Calculated properties

1. Hf3SiN (Cmcm, #63): the bands' velocities (r²SCAN, with PBEsol's spin-orbit correction) Drude plasma frequency from r2SCAN, SOC-corrected where applicable 3.40 eV
2. Hf4Ni3CuSn4 (P-43m, #215), spin-orbit: if heavy: the bands' velocities (r²SCAN, with PBEsol's spin-orbit correction) Drude plasma frequency from r2SCAN, SOC-corrected where applicable 2.84 eV
3. Ta3Sb (Pm-3n, #223), spin-orbit: if heavy: the bands' velocities (r²SCAN, with PBEsol's spin-orbit correction) Drude plasma frequency from r2SCAN, SOC-corrected where applicable 1.86 eV
4. ScHfTiN3 (Imm2), spin-orbit: if heavy: the bands' velocities (r²SCAN, with PBEsol's spin-orbit correction) Drude plasma frequency from r2SCAN, SOC-corrected where applicable 6.19 eV
5. Pt2Te3 (R-3m, #166), spin-orbit: if heavy: the bands' velocities (r²SCAN, with PBEsol's spin-orbit correction) Drude plasma frequency from r2SCAN, SOC-corrected where applicable 2.91 eV
6. BaZnSnAs (I4/mmm, #139), spin-orbit: if heavy: the bands' velocities (r²SCAN, with PBEsol's spin-orbit correction) Drude plasma frequency from r2SCAN, SOC-corrected where applicable 4.45 eV
7. RbAuZn2 (R3m, #160), spin-orbit: if heavy: the bands' velocities (r²SCAN, with PBEsol's spin-orbit correction) Drude plasma frequency from r2SCAN, SOC-corrected where applicable 5.27 eV
8. CsAu3In6 (R-3m, #166), spin-orbit: if heavy: the bands' velocities (r²SCAN, with PBEsol's spin-orbit correction) Drude plasma frequency from r2SCAN, SOC-corrected where applicable 4.13 eV
9. Pt4TeSe3 (R3m, #160), spin-orbit: if heavy: the bands' velocities (r²SCAN, with PBEsol's spin-orbit correction) Drude plasma frequency from r2SCAN, SOC-corrected where applicable 4.81 eV
10. In3AsTe2 (P-3m1, #164), spin-orbit: if heavy: the bands' velocities (r²SCAN, with PBEsol's spin-orbit correction) Drude plasma frequency from r2SCAN, SOC-corrected where applicable 6.04 eV
11. Al2SbTe (P4/mmm, #123), spin-orbit: if heavy: the bands' velocities (r²SCAN, with PBEsol's spin-orbit correction) Drude plasma frequency from r2SCAN, SOC-corrected where applicable 6.04 eV
12. ScTe2 (P-3m1, #164), spin-orbit: if heavy: the bands' velocities (r²SCAN, with PBEsol's spin-orbit correction) Drude plasma frequency from r2SCAN, SOC-corrected where applicable 3.56 eV
13. LuScSbTe (Pmma, #51), spin-orbit: if heavy: the bands' velocities (r²SCAN, with PBEsol's spin-orbit correction) Drude plasma frequency from r2SCAN, SOC-corrected where applicable 3.15 eV
14. Rh3InBi2 (P63/mcm), spin-orbit: if heavy: the bands' velocities (r²SCAN, with PBEsol's spin-orbit correction) Drude plasma frequency from r2SCAN, SOC-corrected where applicable 4.28 eV
15. TaNb2Mo3 (P-3m1, #164), spin-orbit: if heavy: the bands' velocities (r²SCAN, with PBEsol's spin-orbit correction) Drude plasma frequency from r2SCAN, SOC-corrected where applicable 7.48 eV
16. PtAg2H2 (Cmcm, #63), spin-orbit: if heavy: the bands' velocities (r²SCAN, with PBEsol's spin-orbit correction) Drude plasma frequency from r2SCAN, SOC-corrected where applicable 5.33 eV
17. Hf6Al7 (R-3m, #166): the bands' velocities (r²SCAN, with PBEsol's spin-orbit correction) Drude plasma frequency from r2SCAN, SOC-corrected where applicable 2.30 eV
18. CaZnBi2 (I4/mmm, #139): the bands' velocities (r²SCAN, with PBEsol's spin-orbit correction) Drude plasma frequency from r2SCAN, SOC-corrected where applicable 2.22 eV
19. Pt3TeSe3 (R3m, #160), spin-orbit: if heavy: the bands' velocities (r²SCAN, with PBEsol's spin-orbit correction) Drude plasma frequency from r2SCAN, SOC-corrected where applicable 3.35 eV
20. PdPtBe2 (P4/mmm), spin-orbit: if heavy: the bands' velocities (r²SCAN, with PBEsol's spin-orbit correction) Drude plasma frequency from r2SCAN, SOC-corrected where applicable 6.72 eV
21. Th4C3As (R-3m, #166), spin-orbit: if heavy: the bands' velocities (r²SCAN, with PBEsol's spin-orbit correction) Drude plasma frequency from r2SCAN, SOC-corrected where applicable 2.67 eV
22. Ca2Th3BAs3 (P63/mcm, #193), spin-orbit: if heavy: the bands' velocities (r²SCAN, with PBEsol's spin-orbit correction) Drude plasma frequency from r2SCAN, SOC-corrected where applicable 1.88 eV
23. Ta3Os (Pm-3n), spin-orbit: if heavy: the bands' velocities (r²SCAN, with PBEsol's spin-orbit correction) Drude plasma frequency from r2SCAN, SOC-corrected where applicable 4.39 eV
24. PdPtAl4 (P4/mmm), spin-orbit: if heavy: the bands' velocities (r²SCAN, with PBEsol's spin-orbit correction) Drude plasma frequency from r2SCAN, SOC-corrected where applicable 7.45 eV
25. HfTe4 (P4/mcc, #124): the bands' velocities (r²SCAN, with PBEsol's spin-orbit correction) Drude plasma frequency from r2SCAN, SOC-corrected where applicable 1.61 eV
26. B2 IrAl (Pm-3m, #221), spin-orbit: if heavy: the bands' velocities (r²SCAN, with PBEsol's spin-orbit correction) Drude plasma frequency from r2SCAN, SOC-corrected where applicable 3.97 eV
27. Zr4P3Te (P-6m2), spin-orbit: if heavy: the bands' velocities (r²SCAN, with PBEsol's spin-orbit correction) Drude plasma frequency from r2SCAN, SOC-corrected where applicable 3.62 eV
28. TaNbN2 (P-6m2, #187), spin-orbit: if heavy: the bands' velocities (r²SCAN, with PBEsol's spin-orbit correction) Drude plasma frequency from r2SCAN, SOC-corrected where applicable 1.66 eV
29. Cs2Au5In8 (P-3m1, #164), spin-orbit: if heavy: the bands' velocities (r²SCAN, with PBEsol's spin-orbit correction) Drude plasma frequency from r2SCAN, SOC-corrected where applicable 3.51 eV
30. Ta2WRe (Cmmm, #65), spin-orbit: if heavy: the bands' velocities (r²SCAN, with PBEsol's spin-orbit correction) Drude plasma frequency from r2SCAN, SOC-corrected where applicable 5.86 eV
31. Ni2SbAs (P-6m2, #187), spin-orbit: if heavy: the bands' velocities (r²SCAN, with PBEsol's spin-orbit correction) Drude plasma frequency from r2SCAN, SOC-corrected where applicable 5.93 eV
32. Ir2SnSb (Pmc21, #26): the bands' velocities (r²SCAN, with PBEsol's spin-orbit correction) Drude plasma frequency from r2SCAN, SOC-corrected where applicable 3.54 eV